Computed values

| formula | symmetry | system | theory | remark | result |
|---|---|---|---|---|---|
| monoclinic Ga7P4As3 | Cm, No. 8 | neutral As-on-P antisite defect (AsP) (site 2 of 4), 42 atoms per supercell | LDA | - | theoretical maximum bandgap in the neighbourhood of the Fermi energy 0.936 eV; theoretical E_gap (HOMO-LUMO) 0.936 eV |
| orthorhombic ordered Hf0.25Ti0.75O2 | Immm, No. 71 | neutral Hf-on-Ti antisite defect (HfTi) (site 1 of 2), vs. pure elements, 36 atoms/cell | r2SCAN | doubtful | formation energy E_f -1.03 eV |
| MgZn3O4 | I4/mmm | - | HSE06 | - | volume per atom 9.6 Å³/atom |
| TaCr2 | Fd-3m | - | MS-B86bl | - | density of states N(E) averaged over approximately EF ± 0.4 eV 0.973 states/eV per atom |
| tetragonal Ir4Rh (110) surface | I4/m, No. 87 | 12.8 Å slab | optB88-vdW | doubtful: it includes the strain energy of another functional's geometry | surface energy σ 3.37 J/m2 |
| ScCuAgAl3 | P63/mmc | - | r2SCAN | - | E_form -0.29 eV atom⁻¹ |
| triclinic BaCu2Sb2Se6 | P-1, No. 2 | - | HSE06 | - | theoretical band gap 1.27 eV |
| Sr2InGa3O8 | R-3m | - | PBEsol | - | incompressibility 138 GPa |
| monoclinic NbWPd2Si2 (010) surface | P2_1/m, No. 11 | 5.5 Å slab | r²SCAN+SOC | - | density of states N(E) averaged over approximately EF ± 0.2 eV 0.697 states/eV per atom |
| Ta7GeCo4 | Immm | close pair | PBEsol | doubtful: the average over energy may be far from the value at the Fermi level itself, and can even change the other way | density of states N(E) averaged over approximately EF ± 0.4 eV 0.884 states/eV per atom |
| monoclinic MnPt4Pd3 | C2/m, No. 12 | Fe at the Pd position (FePd) (next to 4 Mn and 8 Pt), substituted fraction x = 1/12 | PBEsol+DMFT | - | maximum long-time d-shell magnetic moment in the paramagnetic phase 3.823 μ_B; maximum equal-time d-shell moment 3.948 μ_B |
| tetragonal ordered Hf0.5Zr0.5CoNiIn | P-4m2, No. 115 | - | SevenNet-l3i5 (machine-learned potential) | - | volume per atom 15.7 Å³/atom |
| V5Pt4Ni | P4/mmm | - | PET-OMat-S (machine-learned potential) | - | incompressibility 225 GPa |
| rhombohedral BaIrRhCu | R3m, No. 160 | neutral Cu vacancy (VCu), 32 atoms per supercell | PBEsol | - | mean outward NN displacement Δr around the defect -0.024 Å; maximum displacement of a host atom from its unrelaxed position 0.160 Å |
| triclinic Ca3Pt4Zn7 | P-1, No. 2 | Cd at the Ca position (CdCa) (18-fold site), substituted fraction x = 1/6 | r2SCAN | - | density of states N(E) averaged over approximately EF ± 0.4 eV 0.362 states/eV per atom |
| Ti4PdZn | P4/mmm | - | PBEsol | - | density of states N(E) averaged over approximately EF ± 0.4 eV 0.754 states/eV per atom; isotropic shear modulus μ (Hill approximation) 57.78 GPa; Hill-averaged Young's modulus 152.0 GPa; single-crystal elastic constant C11 204.3 GPa; single-crystal elastic constant C12 97.66 GPa; single-crystal elastic constant C13 122.9 GPa |
| Ir2Rh | - | (001)-oriented slab, approx. thickness 11 Å, Co instead of the outermost Rh | PBEsol | - | average nearest-neighbor distance 2.593 Å; thickness between the outermost atoms 9.287 Å; distance from a substituted site to the nearest host atom in the film 2.522 Å |
| Mg3Gd | Fm-3m | (110) surface, 7.7 Å film | TASK | not the ground state | vacuum work function 3.40 eV |
| VMoRu | P4/nmm | Fe substituting for V, 1 in 8 | r²SCAN+rVV10 | - | energy of substitution 1.13 eV |
| orthorhombic AgGaSSe | I2_12_12_1, No. 24 | - | r2SCAN | - | lattice parameter along the a axis 5.766 Å; length of lattice vector b 5.986 Å; c 10.70 Å |
| trigonal BaGaGeH | P3m1, No. 156 | neutral native Ge interstitial (Ge_i), 36 atoms per supercell | PBEsol | - | theoretical E_gap (HOMO-LUMO) 0.000 eV |
| orthorhombic potassium difluoroiodate (100) surface | Pca2_1, No. 29 | 8.3 Å slab | PBEsol | - | E_vac − E_VBM 6.42 eV |
| trigonal MgCuAs (11-20) surface | P3m1, No. 156 | 6.2 Å slab | PET-OMat-S (machine-learned potential) | - | surface energy σ 0.59 J/m2 |
| tetragonal MgAg2Cu (100) surface | I-4m2, No. 119 | 7.9 Å slab | r2SCAN | - | vacuum work function 3.94 eV |